DFT results

| Crystal | System | Functional | Remark | Result |
|---|---|---|---|---|
| fluorinated anatase TiO₂ (101), terminal F density 5.2 nm⁻², bridging F density 5.2 nm⁻² | surface F atom (bonded to Mo of the adsorbate; 0.4 Å above the adsorbate-free surface's top heavy atom) beside reacted MoO2Cl2 (turned into Cl2FMoO2 (with F from the slab, on F and Ti)), θ = 0.86 nm⁻² | r2SCAN+rVV10 | other products may be lower | bond length F-Mo (to the adsorbate) 1.86 Å |
| GaN(0001) surface with 3/4 of the topmost Ga atoms terminated by OH and the remaining 1/4 by H₂O | F atom (in F6Mo; bonded to Mo, and to Ga of the surface; one of 2 alike) of reacted MoF6 (turned into F6MoO (with O from the slab, on Ga)), θ = 0.95 nm⁻² | r2SCAN+rVV10 | the slab has an unscreened polarization field; the surface is metastable, as it has a lower form; other products may be lower | bond length F-Mo 2.16 Å; bond length F-Ga (to the surface) 2.00 Å; height above the adsorbate-free surface's top heavy atom -0.2 Å |